First-principles data

Compound, Symmetry, Case, Theory, Remark, Result
gaseous Ir(OMe)3, -, name: trimethoxoiridium, binary-encounter-Bethe (BEB) theory on Hartree-Fock orbitals with an ωB97M-V threshold, not checked against measurements; Hartree-Fock's electronic state may differ from DFT's, total electron ionization (EI) cross-section maximum 18.1 Å²; electron energy E_max at peak ionization cross section 85 eV
sulfur adatom on free-standing single-layer 1T-HfS2, -, -, DFT-HSE06, "such sites, shapes and spins missed their lab check", total spin magnetization for charge state +2 0.0 μ_B; total spin magnetization for charge state +1 1 μ_B; total spin magnetization for charge state 0 0.0 μ_B; total spin magnetization for charge state -1 1 μ_B; total spin magnetization for charge state -2 0.0 μ_B
L12 Al3Sc(111) / about 10 Å of melt-quenched TiN / L12 Al3Sc(111) junction, -, "the lowest in energy of 3 small samples, listed from the bottom up, close-packed rows parallel, the two leads twinned", DFT-r2SCAN, a learned potential made the glass; the film has reacted with the leads, "net Q_Bader/A of the bottom Al3Sc 15.2 e/nm²; electrons lost per unit area by the TiN (Bader analysis, negative if gained) -19.3 e/nm²; net Bader charge per unit area on the top Al3Sc 4.1 e/nm²"
ScCd3, "P63/mmc, no. 194", r2SCAN structure, DFT-PBEsol, -, a-axis ρ₀λ figure of merit in the constant-mean-free-path approximation 14.6 ×10⁻¹⁶ Ω m²; ρ₀λ product along c (constant mean free path approximation) 13.1 ×10⁻¹⁶ Ω m²; resistivity-mean free path product ρλ in the constant-λ approximation (from the orientationally averaged conductivity) 14.0 ×10⁻¹⁶ Ω m²
Ge(100)-(2×1) with the dangling bond of each dimer atom saturated by H, -, "band of the Hf-N stretch of N bonded to two C and Hf (mixed with the rock of CH3 bonded to C; the higher in wavenumber of 2 such; one mode per cell) at the reacting site after the step Ge-H* + Hf(NEtMe)4 → Ge-Hf(NEtMe)3* + HNEtMe, 1.3 nm² cell", rev-vdW-DF2, the product may have lower forms, average bond length for the stretching mode 2.019 angstrom
reaction ScCp2Cl(g) + 12 Al(CH3)2Cl(g) → Al3Sc(s) + 2 AlCp(g) + 6 Al(CH3)Cl2(g) + AlCl(g) + 18 CH3(g), -, -, ωB97M(2) with measured sublimation enthalpies and rev-vdW-DF2's formation energy of the solid, the same calculation in ωB97M-V missed its lab check, reaction enthalpy at 298 K 36.92 eV
fluorinated (110) surface of rutile GeO2 with 5.6 terminal and 5.6 bridging F atoms per nm², -, surface F atom (bonded to Ge; level with the surface's top heavy atom; one of 6 alike), PBEsol ΔSCF on r2SCAN+rVV10 geometries, "its lab check passed, but had no case like this", F 1s core-electron binding energy (CEBE) relative to vacuum after calibration to a single measured line 691.44 eV
reaction Al(CH2CHCH2)(N(CH3)2)* → Al(N(CH3)2)* + CH2CHCH2* on Al/Ni-terminated NiAl(110), -, -, RPBE//rev-vdW-DF2, this method puts whole depositions too far uphill, "surface reaction energy ΔE, each adsorbate in its own cell 0.36 eV"
"single Ir atom on unsupported monolayer hexagonal BN with a six-atom ring hole passivated by 6 H, one per rim atom", -, -, RPBE on r2SCAN+rVV10 geometries, the same calculation in r2SCAN+rVV10 missed its lab check; the top is a crossing of two electronic states, "energy at the penetration transition state, referenced to the free atom -0.85 eV; relative energy of the pass-through transition state (zero: adatom on pristine sheet) -0.62 eV"
"Co–Mo pair (neutral atoms, isolated)", -, "lowest electronic state found, relative to the separate atoms", scalar-relativistic PBE0, not checked against measurements, interaction energy ΔE_int at 0.6 Å 994.3 eV; interaction energy ΔE_int at 0.7 Å 533.1 eV; interaction energy ΔE_int at 0.8 Å 296.2 eV; interaction energy ΔE_int at 0.9 Å 171.0 eV; interaction energy ΔE_int at 1 Å 100.9 eV; interaction energy ΔE_int at 1.1 Å 59.61 eV
"hydroxylated monoclinic HfO2(-111), with 2.3 terminal OH and 2.3 bridging OH per nm²", -, "loss peak (mostly the O-H stretch of weakly hydrogen-bonded OH bonded to Hf) in the infrared difference spectrum (after less before, reacting groups only, field normal to the surface, 20 cm-1 line width) of the step (O)2HfCl2* + H2O → (O)2HfCl(OH)* + HCl (earlier: HfCl4 binds at O-H and loses Cl as HCl, then the grafted group loses Cl as HCl to another O-H), 1.3 nm² cell", r2SCAN+rVV10, not checked against measurements; the product may have lower forms, "infrared (IR) absorption intensity lost per simulation cell, as for one line of the same height 20 km/mol"
the gas-phase dissociation MgClI → MgCl + I, -, -, CCSD(T)//ωB97X-D3(BJ), not checked against measurements, dissociation energy at 0 K 3.36 eV